First-principles data

LuAuSn (F-43m) was studied in HSE06, where its calculated least direct gap equals 1.31 eV.
Within r2SCAN+U+rVV10, Li2CoCl4 (Cmmm) is found to have an energy of formation of -1.64 eV/atom.
Within r2SCAN+U, ErCrO4 (I4_1/amd) is found to have a capacity on filling it with Li of 47 mAh/g and a mean voltage of filling it with Li of 2.47 V.
TlAgCd2Se4 (I-42m) was studied in PBEsol, where its volume equals 28.3 Å³/atom.
BaMnCoP2 (Cmme) was studied in r²SCAN, where its volume equals 19.5 Å³/atom.
Within r2SCAN+U, RbMn2Cl6 (I-4m2) is found to have a density of 2.85 g/cm³, an energy above competing phases of 70 meV/atom and a states at Fermi level of 0.13 per eV per atom.
Within r2SCAN+D4, PCl13 (I-4) is found to have an energy of formation of -0.45 eV/atom.
Within r2SCAN+U, Cs2InCrCl6 (Fm-3m) is found to have a density of 3.55 g/cm³.
Cs2CuNbSe4 (Fddd) was studied in HSE06, where its calculated band gap equals 2.54 eV.
Within PBE, Y2RuRhGa2 (Pmn2_1) is found to have a density of 7.48 g/cm³, an energy above competing phases of -27 meV/atom, a cohesive energy of 5.07 eV/atom and a states at Fermi level of 0.77 per eV per atom.
Within r2SCAN+rVV10, TiRuP2 (P2_1/m) is found to have an energy of formation of -0.89 eV/atom.
NaTl2VCl6 (C2/m) was studied in r2SCAN+U, where its volume equals 28.7 Å³/atom.
Within r2SCAN+U, FeZrF6 (Immm) is found to have a largest atomic moment of 3.51 μB, a magnetisation of 0.00 T and a lead of parallel spins over the best other order of -1 meV per magnetic atom.
GdIr5B3 (Pm) was studied in r²SCAN, where its density equals 16.26 g/cm³, its energy above competing phases equals 99 meV/atom, its cohesive energy equals 6.92 eV/atom and its states at Fermi level equals 0.34 per eV per atom.
Within r2SCAN+rVV10, Tl2ZnBr4 (Fd-3m) is found to have a calculated least direct gap of 2.63 eV.
Within r2SCAN+U, Co4Fe5Ge3O16 (Cm) (remark: the magnetic order is undecided) is found to have a net moment of 0.86 μB/atom.
LiCuO2 (C2/m) was studied in r²SCAN, where its electronic permittivity by r2SCAN equals 6.51.
LiMgN (P4/nmm) was studied in r2SCAN+rVV10, where its volume equals 10.9 Å³/atom.
K3Ni4Cr2F18 (C2) was studied in r2SCAN+U+rVV10, where its volume equals 14.6 Å³/atom.
Mn2CrVTe4 (C2/c) was studied in r²SCAN (remark: the magnetic order is undecided), where its net moment equals 0.12 μB/atom.
Within r2SCAN+rVV10, NaAl3Sb2Se2 (P-4m2) is found to have a density of 3.73 g/cm³, an energy above competing phases of 79 meV/atom and a cohesive energy of 3.57 eV/atom.
Within r²SCAN, PaGa2 (I41/amd) (remark: the magnetic order is undecided) is found to have a net moment of 0.00 μB/atom.
Pd5Sn3 (P6_3/mcm) was studied in r²SCAN, where its calculated band gap equals 0.00 eV.
Rb4EuSi2Te6 (R3) was studied in PBE, where its largest atomic moment equals 6.87 μB, its magnetisation equals 0.15 T and its lead of parallel spins over the best other order equals 0.0 meV per magnetic atom.